First-principles data

amorphous Ti<sub>38</sub>B<sub>25</sub>N<sub>37</sub> with one Ti atom replaced by Re, mean over sites
functional: PBEsol on r2SCAN geometries
remark: not checked against measurements; a learned potential made the glass; the electronic state varies in some hops; sites were chosen for an easy hop of the host's atom
barrier to hop into a neighbouring Ti vacancy: 2.29 eV
activation energy of the vacancy hop relative to Ti's own (barrier difference less binding): 1.19 eV

reaction Rh(C2H4)2(acac)* + O* → Rh(C2H4)2* + CH3C(O)2CHC(CH3)O* on Rh(111) precovered with 7.6 O per nm², 1.57 nm² cell, acac: acetylacetonate
functional: harmonic transition-state theory on r2SCAN+rVV10//rev-vdW-DF2
remark: the same calculation in rev-vdW-DF2 missed its lab check on clean surfaces' barriers; the layer has a lower arrangement that the search missed; the barrier may be too high, as the path starts above the reactants' lowest state; the layer rearranges into a higher form than its reference, and a lower one may exist; the search may have missed a lower arrangement of the layer; the barrier may be too low, as DFT didn't follow the whole path; DFT didn't follow the whole path; the slab's lower magnetic state isn't used; may be too fast, as any rise to the separated fragments isn't counted
log10 of the forward rate constant in s⁻¹ (200 °C, per site at unit coverages): -3.8
log10 of the forward rate constant in s⁻¹ (300 °C, per site at unit coverages): -1.1
log10 of the forward rate constant in s⁻¹ (400 °C, per site at unit coverages): 0.8

aqueous Si-N scission with HF<sub>2</sub>⁻ as the etching species (Si(OH)<sub>3</sub>-N(CH<sub>3</sub>)SiH<sub>3</sub> cluster for SiCN), 3 further explicit waters, etchant at 1 mol/L, associative path
functional: B3LYP-D4/C-PCM
remark: this method missed its lab check; ωB97M-V's Si-N barriers are far below those from measured etch rates
Gibbs energy rise at 25 °C (between the two points that set ωB97M-V's barrier): 52.7 kJ/mol

bare (110)-oriented molybdenum surface, N atom (bonded to 2 C and Si, and to Mo of the surface) of intact adsorbed SiH3(NMe2), coverage 0.89 per nm²
functional: RPBE ΔSCF on r2SCAN+rVV10 geometries
remark: its lab check passed, but had no case like this; at best metastable, as a reacted form is lower
core-level N 1s binding energy (from the Fermi level, calibrated to one measured line): 398.88 eV

amorphous SiBCN with 8% H (modelled as Si28B24N54C8H10), reaction Si-N + HBr → Si-Br + H-N of one molecule with one Si-N bond, at one 1.67 Å bond picked as typical, with the attacked Si bonded to 3 N and 1 C, and the leaving N to 3 Si at angles of 124° and 140° to the bond
functional: r2SCAN+rVV10
remark: this method missed its lab check on reaction energies; the glass is a bond-switching model; other bonds change too; this glass's gap and easiest reactions may be those of defects; the attacked bond doesn't fully break
free energy of reaction (each gas at 1 bar, 25 °C): 5.66 eV
free energy of reaction (each gas at 1 bar, 400 °C): 6.32 eV
free energy of reaction (each gas at 1 bar, 900 °C): 7.17 eV

cubic Y2O3 (space group Ia-3), Zn on Y's site, charge +1, spin 1, on the Y site with 6 O at a mean 2.28 Å, about C2 symmetry, nucleus: O with 1 Zn at 2.00 Å and 3 Y at 2.29 to 2.33 Å, 3.02 Å from the atom with the most spin, mean of 2 alike
functional: HSE06 hybrid DFT
remark: a lower, rearranged state exists
isotropic ¹⁷O hyperfine coupling a: -1.45 MHz
axial ¹⁷O hyperfine coupling b (A∥ = a + 2b): -2.31 MHz
quadrupole coupling eQVzz/h of ¹⁷O: -2.77 MHz
field-gradient asymmetry η: 0.09
net spin on the atom (in its Voronoi cell): 0.026 electrons
net s spin on the atom (in its PAW sphere): 0.001 electrons

baddeleyite (ZrO<sub>2</sub>), Ta<sub>Zr</sub>-H<sub>i</sub>, charge +1, spin 1/2, about C1 symmetry, nucleus: H with 1 O at 0.98 Å and 1 Ta at 2.36 Å, part of the defect, 2.36 Å from the atom with the most spin
functional: r2SCAN on HSE06 geometries
remark: this charge is never the stable one
isotropic ¹H hyperfine coupling a: 20.3 MHz
axial ¹H hyperfine coupling b (A∥ = a + 2b): 4.23 MHz
net spin on the atom (in its Voronoi cell): 0.020 electrons

the gas-phase protolysis SiH3N(CH3)2 + CH3CH(CH3)OH → SiH2(N(CH3)2)(OCH(CH3)2) + H2
functional: ωB97M-V//ωB97X-D3(BJ)
reaction enthalpy at 298 K: -107.5 kJ/mol
Gibbs energy of reaction at 100 °C and 1 bar: -82.5 kJ/mol
Gibbs energy of reaction at 200 °C and 1 bar: -75.3 kJ/mol
Gibbs energy of reaction at 300 °C and 1 bar: -68.2 kJ/mol
Gibbs energy of reaction at 400 °C and 1 bar: -61.3 kJ/mol

HF-induced splitting of the Si–N bond in a water-solvated silicon nitride cluster (SiF<sub>3</sub>-NHSiH<sub>3</sub>), 4 further explicit waters, etchant at 1 mol/L, associative path
functional: PBE0-D3(BJ)/SMD//B3LYP-D4
remark: this method missed its lab check; ωB97M-V's Si-N barriers are far below those from measured etch rates
Gibbs energy barrier at 25 °C (largest rise from the reactants or any minimum reached first): 40.8 kJ/mol
log10 of the Eyring rate per bond in s⁻¹ (25 °C, 1 mol/L of etchant): 5.6

2×1-reconstructed (100) face of silicon with one hydrogen atom chemisorbed on every dimer atom, band of the antisymmetric B-H stretch of BH2 bonded to B (one mode per cell) at the reacting site after the step Si-H* + B2H6 → Si-B2H5* + H2, 1.2 nm² cell
functional: DFT (PBEsol)
remark: the product may have lower forms
harmonic wavenumber: 2608 cm-1

amorphous phase of InGaZnO<sub>4</sub> (3 K/ps quench), O atom (bonded to 1 In, 2 Ga and 1 Zn; 3.14 Å from the defect) at an O vacancy (charge +2; the missing O was bonded to 1 In and 1 Ga; nearest metals In at 2.3 Å, Zn at 2.9 Å, Ga at 3.1 Å, In at 3.2 Å and In at 3.3 Å)
functional: LAK on r2SCAN geometries
remark: such values missed their lab check; a learned potential made the glass; includes a lasting rearrangement of the glass
quadrupole coupling C_Q of ¹⁷O: 2.69 MHz

hydroxylated monoclinic HfO<sub>2</sub>(-111) surface (2.3 terminal OH/nm², 2.3 bridging OH/nm²), Cl atom (in Cl4Ta; bonded to Ta, and to Hf of the surface; Cl-Ta 2.44 Å, Cl-surface Hf 2.81 Å) of the adsorbed product of the step O-H* + TaCl5 → O-TaCl4* + HCl, coverage 0.76 per nm²
functional: PBEsol ΔSCF on r2SCAN+rVV10 geometries
remark: not checked against measurements; the product may have lower forms
core-level Cl 2p3/2 binding-energy shift (relative to Cl bonded to Ta in gaseous TaCl5, a mean over 5 such atoms): -2.24 eV